First-principles data

crystal	symmetry	system	theory	remark	result
aqueous-phase reaction of F⁻ with SiH(SiH3)2-SiH3 (Si cluster model) that breaks the Si-Si bond	-	1 additional explicit water molecule(s), etchant 1 mol/L, associative pathway	PBE0-D3(BJ)/SMD//B3LYP-D4	this method missed its lab check; with so few waters the separated reactants lie too high, so the etchant seems too reactive	Gibbs free energy of the reactant complex relative to the separated reactants at 25 °C 26.4 kJ/mol; ΔG(INT1, adduct) at 25 °C relative to separated reactants 19.1 kJ/mol; G_rel of the second TS (Si–Si bond rupture, 25 °C, zero at the isolated reactants) 84.7 kJ/mol; Gibbs free energy change at 25 °C from the separated reactants to the second intermediate, with the bond broken and a new group bonded to the central atom 69.0 kJ/mol; Gibbs free energy of TS3 (Si–O bond formation with H transfer) relative to the separated reactants at 25 °C 81.4 kJ/mol; Gibbs energy ΔG of the post-reactive complex relative to the reactants at infinite separation (25 °C) -18.1 kJ/mol
interstitial O near the Si(111)/SiO2 interface	-	interface 1, 0.7 Å deep in Si, 2 bonded Si neighbours when charged 0, 2 when charged -2	HSE06	one site in one model; its rebonding leaves an atom further out short of a bond	net spin moment of the cell at charge -2 0.00 μ_B; nearest-neighbor distance of the O atom, to Si, charge state -2 1.679 Å; IAO charge on the oxygen atom (q = -2) -0.95 e
amorphous In-Ga-Zn oxide (In:Ga:Zn = 4:1:1)	-	Zn atom (bonded to 4 O at 1.94 to 2.05 Å), defect-free, quenched sample 7	LAK on r2SCAN geometries	such values missed their lab check; a learned potential made the glass	C_Q (e²qQ/h) of ⁶⁷Zn 15.6 MHz
Co in fcc Ir (at the Σ3 (111)[1-10] coherent twin STGB)	-	on Ir sites, solute coverage 1.3 atoms/nm²	PBEsol + Landauer transport	the same calculation in r2SCAN missed its lab check on pure metals' clean boundaries; the functionals differ widely on the added resistance; what a magnetic solute adds depends strongly on the functional; may not be converged	ΔγGB (specific resistance change from the clean GB) 0.0378 fΩ m²; resistance-area product 0.134 fΩ m²; mean probability of electron backscattering at the interface 20.5 %; G/A (Landauer) 1.524 ×10¹⁵ S/m²
hydroxylated m-ZrO2(001) slab carrying 7.5 bridging OH groups per square nanometre	-	reaction O-Zr(NMe2)3* + H2O → O-Zr(NMe2)2(OH)* + HNMe2 (co-reactant's ligand exchange; following O-H* + Zr(NMe2)4 → O-Zr(NMe2)3* + HNMe2; the grafted Zr is bonded to two O and one OH of the surface), 1.07 nm² supercell	rev-vdW-DF2//r2SCAN+rVV10	not checked against measurements	reactant adsorption energy (negative if bound) -0.82 eV; final-state energy with the by-product desorbed, referenced to the isolated reactants -0.38 eV; reaction energy at the best site found, after byproduct desorption and relative to the separated reactants -0.95 eV; net energy change for adsorption plus surface reaction, starting from separated reactants and excluding product desorption -1.25 eV; energy of desorption of the volatile reaction product 0.87 eV
monoclinic hafnium(IV) oxide	-	Ca–F complex (Ca_Hf–F_i), spin state with total moment 1 μB for defect charge -2 and 0 μB for defect charge -3, metastable form of the defect at charge -3	r²SCAN	one charge is never the lowest (negative U); the host also self-traps holes; from an extrapolated curve; such barriers missed their lab check, and real ones can be far lower	hole capture barrier Eb (classical, CCD, initial charge state q = -3) 0.02 eV; non-radiative hole-capture barrier by Marcus theory, starting from charge state -3 0.00 eV
4H-carborundum	-	Ge–vacancy complex (Ge_Si–V_C), hexagonal Si site plus cubic (k) C site, M(q = +1) = 1 μ_B, M(q = 0) = 0 μ_B	DD-r2SCAN	a lower electronic state was found; such values missed their lab check	Franck–Condon relaxation energy in charge state +1 after a vertical transition from charge state 0 0.71 eV; Huang–Rhys factor in charge state +1, starting from the geometry of charge state 0 18; effective phonon energy ħΩ in charge state +1, along the +1/0 configuration coordinate 35 meV; Franck–Condon relaxation energy in charge state 0 after a vertical transition from charge state +1 0.66 eV; Huang–Rhys factor in charge state 0, starting from the geometry of charge state +1 16; effective phonon energy ħΩ in charge state 0, along the +1/0 configuration coordinate 37 meV
the reaction HCOOH* → CHOH* + O* on Rh(111) precovered with 1.9 (Cp) per nm²	-	1.57 nm² cell	harmonic transition-state theory on optB88-vdW//rev-vdW-DF2	the same calculation in rev-vdW-DF2 missed its lab check on clean surfaces' barriers; any barrier to entering the layer is left out	log10 of the unblocked reaction probability per gas-surface encounter at 300 °C (no blocking by the layer) -6.0
gaseous Se(NH2)(NEtMe)	-	name: amido(ethylmethylamido)selenium	binary-encounter-Bethe (BEB) theory on G0W0 levels//ωB97X-D3(BJ)	not checked against measurements	Maxwellian electron-impact ionization rate coefficient at Te = 2 eV 7.9e-16 m³/s; Maxwellian electron-impact ionization rate coefficient at Te = 3 eV 5.3e-15 m³/s; Maxwellian electron-impact ionization rate coefficient at Te = 5 eV 3e-14 m³/s; Maxwellian electron-impact ionization rate coefficient at Te = 10 eV 1.4e-13 m³/s
mono-I-terminated Si(100)-(2×1) (one I bonded to each dimer atom)	-	etch step F(g) → F (on its neighbour Si), with none of the surface's bonds parted (the first reaction of F• near the Si-Si dimer bond of (*Si)2(*SiI)SiI), 1.18 nm² surface cell	HSE06-D3(BJ)//r2SCAN+rVV10	this method missed its lab check on barriers; a barrierless path may exist; a higher saddle may lie on the way; another bond may react more easily; includes the strain of a crowded layer; its electronic state is in doubt; semilocal DFT tends to lower or remove radicals' barriers; the etchant has already bound at the start; the path was followed in a higher electronic state; the saddle covers only a later part of the step; the saddle may be that of another motion	apparent activation barrier relative to the separated reactants -2.03 eV
a-In-Zn-O (cation ratio In:Zn = 2:1)	-	In atom (bonded to 5 O; 2.53 Å from the defect) at an O vacancy with one H 3.8 Å away (charge -1; as H on metal; the missing O was bonded to 3 In and 1 Zn; the metals nearest to the vacant site are Zn at 1.8 Å, In at 1.8 Å, In at 2.2 Å, Zn at 2.9 Å and In at 3.2 Å)	HSE06 on r2SCAN geometries	such values missed their lab check, which had only other elements; a learned potential made the glass; it may ionize in a larger cell; metals trap two of the electrons, and in HSE06 such forms are almost never as stable as charge +1; the sign means little, as η is near 1	¹¹⁵In quadrupolar coupling constant C_Q 77 MHz
bulk diffusion of Ti in Mo	-	-	PBEsol	the same calculation in r2SCAN missed its lab check	migration energy of the Ti–vacancy pair on Mo sites 1.40 eV
initially bare Ge(100), with buckled dimers (p(2×2)), after adsorbing 9.4 S per nm²	-	1.28 nm² cell	r2SCAN+rVV10	a rebuilt layer, which a real surface needn't reach	number of broken back bonds per cell 9
gas-phase ion-pair formation e⁻ + Ni(Me-amd)2 → Ni(Me-amd)⁺ + Me-amd⁻ + e⁻	-	Me-amd: N,N'-dimethylacetamidinato	r2SCAN-D4//ωB97X-D3(BJ)	not checked against measurements	thermodynamic energy threshold E_thr at 0 K 8.36 eV
single Co atom adsorbed on Nb(100)	-	-	r2SCAN+rVV10	-	nearest-neighbor Nb distance at the lowest-energy site 2.52 Å; adatom z coordinate at its ground-state site, with the clean surface's topmost atom at z = 0 1.40 Å; Bader charge at the most stable site -0.84 e; magnitude of the adatom's Hirshfeld magnetic moment (spin only) at the lowest-energy site 1.51 μ_B
cubic scandium sesquioxide	Ia-3, No. 206	Ir atom occupying a Sc lattice site (Ir_Sc), Wyckoff 8a site, 6-fold coordinated by O, mean neighbour distance 2.12 Å	DD-RSH-CAM	-	maximum stable charge state 3 e; lowest stable defect charge state -4 e
a-Ga-Zn-O (cation ratio Ga:Zn = 1:2)	-	Zn atom (bonded to 5 O; 4.00 Å from the defect) at an O vacancy (charge 0; the missing O was bonded to 1 Ga and 2 Zn; nearest metals Zn at 1.3 Å, Ga at 1.6 Å, Zn at 2.2 Å, Zn at 3.4 Å and Ga at 3.4 Å)	LAK on r2SCAN geometries	such values missed their lab check; a learned potential made the glass	C_Q (e²qQ/h) of ⁶⁷Zn -20.3 MHz
pristine AlN(10-10)	-	ordered monolayer of the alcohol C4H10O (R-OH → RO* + H*, R = butyl, H* on a surface anion), packing density 3.24 molecules/nm², 1 per supercell	rev-vdW-DF2	not checked against measurements	per-molecule reaction energy ΔEr (from the uncoated surface and gaseous reactant, ΔEr < 0 favorable) -3.59 eV; energy change per unit area on reaction of the gas with the uncoated surface (negative if energy is released) -11.6 eV/nm²
α-cristobalite SiO2(101) surface with 4.9 single silanol groups per nm²	-	band of the torsion of OH bonded to Sn (one mode per cell) at the reacting site before the step Sn-O-H* + HfCl4 → Sn-O-HfCl3* + HCl (earlier: SnCl4 binds at O-H and loses Cl as HCl, then H2O replaces the grafted group's Cl with OH, releasing HCl (three times)), cell area 1.6 nm²	r2SCAN+rVV10	not checked against measurements; less sure, as it couples to atoms that were held	IR intensity per cell from the dynamic dipole normal to the surface 8.8 km/mol
InN (P63mc) at a doping level of 2.0×10²¹ cm⁻³ (6.25% substitution of N by S)	-	neutral dopants in a periodic supercell, undoped r2SCAN lattice parameters, without SOC	r²SCAN	the same calculation in HSE06 missed its lab check	Fermi energy EF above the valence-band maximum (VBM) 2.124 eV; absorption-edge blueshift 2.323 eV; electron optical effective mass 0.578 m_0; intraband plasma frequency 2.19 eV
Si vacancy with added 3 H near the interface of nitrided SiO2 on 4H-SiC(11-20)	-	distance 2.2 Å from interface 1 into 4H-SiC	HISS	one site in one model; the defect moves or rebonds away from this site; includes a wider rearrangement of the stack; its depth differs with its charge; not checked against measurements	total detachment energy of 3 H to free atoms at unchanged charge state +2 8.59 eV
TiN(111) with a full monolayer of NH in the next-layer N positions	-	reaction N-H* + SiH(NMe2)3 → N-SiH(NMe2)2* + HNMe2 (first ligand exchange), 0.93 nm² surface cell	r2SCAN+rVV10	this method missed its lab check on barriers	ΔE‡ (from the adsorbed state) 1.78 eV; relative energy of the transition state (zero = separated reactants) 1.10 eV; reverse activation energy from the adsorbed products 2.08 eV; maximum uphill energy along the full pathway through desorption, from any state to any later one 1.78 eV
wurtzite ZnO with Ca on 25% of the cation sites	-	(0001) film at -2% biaxial strain, one quasi-random Zn36Ca12O48 cell	r²SCAN	the same calculation in HSE06 missed its lab check	theoretical bandgap energy (counting any defect levels) 1.92 eV
freestanding (111)-oriented HfO2 thin film 6 cation layers thick, cut from the ferroelectric orthorhombic Pca2_1 phase	-	polar axis c, with 1 × (OH⁻ added on the positive face and H⁺ added on the negative face), doped with 1 La for Hf and 1 interstitial H per 45 Å² cell, dopants in the outermost cation layer at the polarization's negative face	LDA on r2SCAN+rVV10 geometries	not checked against measurements	ΔE_sol (host + hexagonal La2O3 + H2O → doped host + monoclinic HfO2) -2.024 eV per La
theta-Al2O3	C2/m	N on O's site, on the O site with 3 Al neighbours at a mean 1.79 Å, net spin 0 μB at charge +1 and 1 μB at charge 0	DD-r2SCAN	-	total mass-weighted distortion ΔQ (+1/0) 3.46 amu^½ Å; largest atom displacement on changing charge state, +1/0 0.53 Å
cubic ruthenium monoaluminide	Pm-3m, No. 221	isolated [110] nanowire with a diameter of 1.83 nm, made, wire stoichiometry Al42Ru42, 84 atoms in the 1D unit cell	PBEsol on rescaled r2SCAN geometries	functionals differ widely on its moments	maximum atomic magnetic moment 0.58 μ_B; min. on-site moment μ_min (negative if antiparallel to μ_max) -0.58 μ_B; signed sum of atomic magnetic moments in the 84-atom cell 0.00 μ_B
a Ga dangling bond (backed by three N) with added OH near the interface of HfO2 on GaN(0001)	-	0.7 Å into the GaN from interface 1, the Ga face, (0001), of GaN against HfO2	HSE06	one site in one model; the site was built around H, so may be tight; a lower structure may be missing; the passivant also bonds to other atoms; its depth differs with its charge; not checked against measurements	ΔE_rxn for passivation against O2 and H2 molecules at a mid-gap EF of GaN (negative exothermic) -3.13 eV; defect passivation reaction energy from H2O evolving 1/2 H2, exothermic negative, EF at midgap of GaN -0.52 eV
zinc-blende indium monophosphide	F-43m, No. 216	interstitial Ta diffusion, path: the lowest for long-range travel, charge +4	r²SCAN	-	migration energy 1.88 eV
COOH adsorbed on CH2CHCH2-precovered Ru(0001) with 2.9 CH2CHCH2 per nm²	-	surface cell area 1.02 nm²	r2SCAN+rVV10//rev-vdW-DF2	the same calculation in rev-vdW-DF2 missed its lab check on clean surfaces	formation energy referenced to gas-phase H2O, CH4 and H2 1.00 eV; change in adsorption energy relative to the clean surface (positive = weaker binding) -0.11 eV
ZB gallium monoarsenide	-	Mg–N complex (Mg_Ga–N_As), charge -1, atom: Mg with 1 N at 2.12 Å and 3 As at 2.62 Å, part of the defect	PBEsol ΔSCF on r2SCAN geometries	such values missed their lab check, which had only other elements; one k-point can split like atoms by about 0.3 eV; the frozen core may make Mg's shifts 10 to 20% too large	ΔEB(Mg 2p) relative to Mg_Ga (q = -1) 0.59 eV
amorphous In-Ga oxide (In:Ga = 3:1)	-	O atom (bonded to 4 In; 3.44 Å from the defect) at an O vacancy (charge 0; the missing O was bonded to 3 In and 1 Ga; nearest metals In at 1.8 Å, In at 2.0 Å, Ga at 2.1 Å, In at 2.7 Å and Ga at 3.7 Å)	HSE06 on r2SCAN geometries	such values missed their lab check; a learned potential made the glass; it may ionize in a larger cell	¹⁷O C_Q -3.58 MHz
a shorted capacitor of polar (Pca21) Hf0.5Zr0.5O2 (111) between Ir(111) electrodes	-	6 cation planes thick, ordered alloy, fcc Ir strained to fit the film, abrupt single-domain model, polarization counted from cubic fluorite, with 1/2 O added for each outermost cation at its top interface, at the top electrode	PBEsol on r2SCAN+rVV10 geometries	the same calculation in r2SCAN+rVV10 missed its lab check; includes any change in the interface's bonding	n-type SBH difference between polarization states (away from minus toward the electrode) 0.24 eV